Computed values

Q: What does rev-vdW-DF2 give for SiI<sub>3</sub>CH<sub>3</sub>(ads) on the mixed Si–Ti termination of C54-TiSi<sub>2</sub>(131) (unit cell edges a < b < c) (remark: this method missed its lab check on binding energies; an adsorbate has partly split; some starts fell apart, so it may be short-lived)?
A: The harmonic free energy of adsorption at 10 Pa (200 °C) is -1.46 eV, the harmonic free energy of adsorption at 10 Pa (300 °C) is -1.21 eV and the harmonic free energy of adsorption at 10 Pa (400 °C) is -0.95 eV.

Q: What does harmonic transition-state theory on r2SCAN+rVV10//rev-vdW-DF2 give for the reaction Si3H8* → SiH3SiH2SiH2* + H* on Si-terminated Mo3Si(110) precovered with 3.7 PF3 per nm² (1.35 nm² cell) (remark: the same calculation in rev-vdW-DF2 missed its lab check on clean surfaces' barriers; the layer rearranges into a higher form than its reference, and a lower one may exist)?
A: The log10 of the forward rate constant in s⁻¹ (200 °C) is 12.1, the log10 of the forward rate constant in s⁻¹ (300 °C) is 12.3, the log10 of the forward rate constant in s⁻¹ (400 °C) is 12.5, the log10 of the backward rate constant in s⁻¹ (300 °C, per site at unit coverages) is 9.2 and the log10 of the reaction probability per collision from the gas (300 °C, if the layer doesn't block it) is 0.0.

Q: What does PBEsol ΔSCF on r2SCAN+rVV10 geometries give for a C atom (in CH3Ga; bonded to 3 H and Ga) of the adsorbed product of the step O-H* + O-GaMe2* → (O)2GaMe* + CH4 (earlier: GaMe3 binds at O-H and loses Me as CH4) on hydroxyl-covered wurtzite-type ZnO(0001) bearing 5.6 bridge-bonded OH groups per square nanometer (areal coverage of 0.92 per square nanometer) (remark: not checked against measurements; the slab has an unscreened polarization field; the product may have lower forms)?
A: The core-level C 1s binding-energy shift (relative to C bonded to 3 H and Ga in gaseous GaMe3) is -2.23 eV.

Task: estimate the HISS result for a near-interface V_O–N defect in the o-HfO<sub>2</sub>(100)/a-SiO<sub>2</sub> stack (offset 0.7 Å from interface no. 1 toward the interior of the orthorhombic HfO<sub>2</sub>) (remark: one site in one model; shallow levels aren't counted; the defect moves or rebonds away from this site; includes a wider rearrangement of the stack; a more oxidized form may be more stable; its depth differs with its charge).
Answer: stable charge with the Fermi level at the VBM of orthorhombic HfO2 5 e and stable charge with the Fermi level at the CBM of orthorhombic HfO2 -1 e